Calculated properties

Formula, Space group, System, Method, Remark, Result
HfSiO4, I41/amd, "B on Si's site next to P on Si's site, charge -1, spin 1/2, about C1 symmetry, nucleus: O with 1 P at 1.68 Å and 2 Hf at 2.11 to 2.18 Å, 1.68 Å from the atom with the most spin", HSE06, this charge is never the stable one, principal ¹⁷O hyperfine value (smallest in size) -121 MHz; principal ¹⁷O hyperfine value (middle in size) -123 MHz; principal ¹⁷O hyperfine value (largest in size) -205 MHz; core-polarization part of the isotropic ¹⁷O hyperfine coupling 20.4 MHz
near-interface Si dangling bond with three C neighbours at nitrided SiO2 on the (0001) and (000-1) faces of 4H-SiC, -, "0.7 Å into the 4H-SiC from interface 1, the Si face, (0001), of 4H-SiC against nitrided SiO2, total charge 0, reaction: Si-H + HCl → Si-Cl + H2", HISS, one path at one site in one model; the products have a lower arrangement; not checked against measurements, reverse barrier 1.42 eV; reaction energy (final less initial state) -0.04 eV
β-silicon nitride, -, "Fe at an interstitial site (Fe_i), charge state 0, 2 unpaired spins, isotropic average", r²SCAN + T-matrix and Boltzmann transport, "this method missed its lab check; leaves out scattering by the defect's spin or reorientation; may not be converged in the phonon mesh; this method makes the pure crystal's conductivity far too high; a defect's relative effect may be much too large; rough, as an atom is too loosely held to be harmonic", threshold defect concentration (lowering the lattice thermal conductivity at 300 K by 10%) 8.5e+18 cm⁻³; threshold defect concentration (lowering the lattice thermal conductivity at 300 K by 50%) 1.8e+20 cm⁻³
polar orthorhombic (Pca21) Hf0.5Zr0.5O2, -, "clamped to the polar phase's (101) plane at -1% biaxial strain, in its own lowest orientation, one quasi-random Hf16Zr16O64 cell", r²SCAN+rVV10, not checked against measurements, energy relative to the polar Pca21 film 0.0 meV per formula unit
"β-Ga2O3(010), hydroxylated, terminal OH 5.8 nm⁻², bridging OH 5.8 nm⁻²", -, "reaction O-SnCl3* + H2O → O-SnCl2(OH)* + HCl (co-reactant's ligand exchange; following O-H* + SnCl4 → O-SnCl3* + HCl; the grafted Sn is bonded to one O and two OH of the surface), 1.37 nm² slab cell", ωB97M-V//r²SCAN+rVV10, not checked against measurements, "adsorption energy before reaction (negative if bound) -0.87 eV; reaction energy (from the separated reactants to the separated products) 0.63 eV; reaction energy (from the separated reactants to the separated products, at the best site found) 0.33 eV"
hydrogen-covered 2×1 silicon (001) surface, -, "those unreacted Si-H bonds that were held in place (14 per cell) around the step BH3(g) + H* → BH2* + H2(g) (at a surface Ge atom next to Si), lateral cell size 2.4 nm²", finite-field PBEsol, not checked against measurements; each bond is taken as a local mode, "summed infrared intensity of their stretches (before the step, field normal to the surface) 186 km/mol"
"O-deficient, N-doped monoclinic Hf0.5Zr0.5O2 (P21/c), 3.12% of anion sites holding N and 1.56% of O sites empty for charge neutrality", -, "in-plane lattice fixed to the polar phase's (111) plane at +2% biaxial strain, most stable orientation of this phase, one Hf16Zr16O61N2 special quasirandom structure", r²SCAN+rVV10, -, effective coordination number of Hf 6.6; mean bond length of Hf 2.123 Å; effective coordination number of Zr 6.6; mean bond length of Zr 2.140 Å; effective coordination number of O 3.4; mean bond length of O 2.129 Å
cobalt disilicide, Fm-3m, "freestanding (110) thin film (t = 1.13 nm), 6 atomic layers thick, top surface covered by an ordered nitrogen overlayer at 5 atoms nm⁻², T = 300 K, current ∥ [1-10], from atomic-sphere projections", r2SCAN, the adsorbed layer is unstable against desorbing as molecules, "share of the ballistic conductance (on the adsorbed N) 3.4 %; share of the ballistic conductance (layer 1 from the top, Co/Si) 18.7 %; share of the ballistic conductance (layer 2 from the top, Co/Si) 17.7 %; share of the ballistic conductance (layer 3 from the top, Co/Si) 12.2 %; share of the ballistic conductance (layer 4 from the top, Co/Si) 12.6 %; share of the ballistic conductance (layer 5 from the top, Co/Si) 13.7 %"
Al7N8Sc, Cm, "Mn on the Sc site (MnSc), alloy with ordered site occupancies", HSE06, this method missed its lab check on levels, emission width at 300 K (electron capture at charge 0) 0.66 eV
Rh(hfac)(CO)2(ads) → Rh(CF3C(O)CC(CF3)O)(CO)2(ads) + H(ads) on Rh(111) bearing 4.5 C2H5 per square nanometre, -, "1.57 nm² cell, hfac: hexafluoroacetylacetonate", harmonic transition-state theory on optB88-vdW//rev-vdW-DF2, "the same calculation in rev-vdW-DF2 missed its lab check on clean surfaces' barriers; the barrier may be too high, as the path starts above the reactants' lowest state; may be too fast, as any rise to the separated fragments isn't counted", "log10 of the forward rate constant in s⁻¹ (200 °C) -4.0; log10 of the forward rate constant in s⁻¹ (300 °C) -1.2; log10 of the forward rate constant in s⁻¹ (400 °C) 0.8; log10 of the reaction probability per collision from the gas (300 °C, if the layer doesn't block it) -0.1"
V2AlC, P63/mmc, Mn on V's site, optB86b-vdW on r²SCAN geometries, -, magnetic moment of Mn 1.46 μB
near-interface O_i at the GaN(0001)/Al2O3 interface, -, "5.4 Å into the GaN from interface 2, the N face, (000-1), of GaN against Al2O3, bonded to 4 Ga at charge +2, bonded to 2 Ga + 1 N at charge 0", r2SCAN, one site in one model; includes a wider rearrangement of the stack; the defect moves or rebonds away from this site; the same calculation in HSE06 missed its lab check, transition level above valence band of GaN (+2/+1) 0.87 eV; transition level above valence band of GaN (+1/0) 1.16 eV
Al3Ni2, P-3m1, "N at a vacancy of Ni near Ni on Al's site, in place of one Al atom on the 2d site", RPBE, not checked against measurements, "formation energy relative to that of interstitial N next to a vacancy of Al, vacancy on the 2d Al site -0.53 eV"
a-GaZnO (Ga:Zn = 1:2), -, "Zn atom (bonded to 4 O; 3.98 Å from the defect) at an O vacancy (charge +2; the missing O was bonded to 1 Ga and 2 Zn; nearest metals Zn at 2.4 Å, Ga at 2.4 Å, Zn at 3.0 Å, Zn at 3.2 Å and Zn at 3.5 Å)", LAK on r²SCAN geometries, such values missed their lab check; a learned potential made the glass, quadrupole coupling C_Q of ⁶⁷Zn 28.3 MHz
"Ta(NH3)F5_ads → Ta(NH2)(HF)F4_ads on TaN(10-11) (ε phase, N surface termination)", -, -, r²SCAN+rVV10//rev-vdW-DF2, this method puts whole depositions too far uphill, reaction energy (each species adsorbed separately) 1.01 eV
"amorphous mixed oxide of indium, gallium and zinc in the atomic proportions 2:1:2", -, "Zn atom (bonded to 5 O; to 4 O without the defect; 2.65 Å from the defect) at interstitial H (charge -1; as a hydroxyl; nearest metals Zn at 2.6 Å, Zn at 2.7 Å, In at 2.7 Å, Ga at 3.0 Å and Zn at 3.2 Å)", HSE06 on r²SCAN geometries, "such values missed their lab check; a learned potential made the glass; it may ionize in a larger cell; metals trap two of the electrons, and in HSE06 such forms are almost never as stable as charge +1; includes a lasting rearrangement of the glass", quadrupole coupling C_Q of ⁶⁷Zn -20.7 MHz